Simulation summary

CaLa3Ti4O12 (space group Pm) | PBEsol | density of states within about 0.4 eV of the Fermi level 0.391 states/eV per atom
L12 Rh3Ta (space group Pm-3m), Rh-site Cr (Cr_Rh), 1/24 substitution | HSE06 | density of states within about 0.4 eV of the Fermi level 0.356 states/eV per atom | spin polarisation near the Fermi level 1.60 % | largest spin moment on one atom 3.350 μB
Zn2CdO3 (space group Cmc21) | HSE06@PBE | calculated smallest direct gap 1.871 eV
La5NO2Se2S2 (space group C2/m) | M05 | calculated band gap 3.31 eV
Lu2Ge2O7 (lutetium pyrogermanate) (space group C2/m), O-site N (N_O) (site 3 of 3), 1/21 substitution | PBEsol | substitution energy 5.03 eV
Fe5Sn (space group P2/m) | PBEsol+DMFT | largest lasting moment of a d shell in the paramagnet 2.220 μB | largest instantaneous moment of a d shell 2.548 μB
Rh3W (space group P6_3/mmc), W-site Pb (Pb_W), 1/6 substitution | r2SCAN+SOC | density of states within about 0.4 eV of the Fermi level 0.703 states/eV per atom
C15 NbCo2 (space group Fd-3m), Ru substituting for Co, 1 in 16 | SevenNet-l3i5 (machine-learned potential) | substitution energy 0.07 eV
TlCaTeI, I-site Se (Se_I) in a sheet, 1/9 substitution | r²SCAN | lattice constant a 4.535 Å | height between the outermost atoms 5.485 Å | mean distance from the doped site to its 3 nearest neighbours 2.860 Å | change in area per atom 0.279 %
Ag2Sn (space group I4/mmm), (100) surface, 7.3 Å film | HISS+SOC | calculated band gap 0.00 eV
Bi4HgZnSr2Ba2 (space group Cm) | r²SCAN | volume 36.5 Å³/atom
CuPd2Ta (space group I4/mmm) | optB88-vdW | density of states within about 0.4 eV of the Fermi level 0.545 states/eV per atom
Cr2Al (space group P-3m1), (10-10) surface, 7.0 Å film | r²SCAN (remark: doubtful) | mean distance to the nearest neighbour 2.243 Å | shortest distance between two atoms 2.118 Å
Cu7Ni3 (space group C2/m) | PBEsol | calculated band gap 0.00 eV
K2HF (space group R-3m), (10-10) face, film thickness 6.7 Å | PBEsol | surface energy 0.45 J/m2
Al2Cu2Ag3 (space group R3m), (11-20) face, film thickness 7.0 Å | r2SCAN+SOC | work function 4.27 eV